Calculated properties

## (100)-oriented Pd3Cu7 surface (space group C2/m), film 6.4 angstroms in thickness
HISS results
theoretical band gap: 0.0 eV

## MgSc2Pd3 (space group P-3m1), (10-10) surface, 7.9 Å film
WC results
theoretical band gap: 0.0 eV

## (100)-oriented Rb2MgHF3 surface (space group Immm), film 10.1 angstroms in thickness
PBEsol results
theoretical band gap: 3.8 eV

## Pt5Ag4 (space group I4/mmm), (110) surface, 12.0 Å film
HSE06 results
theoretical band gap: 0.0 eV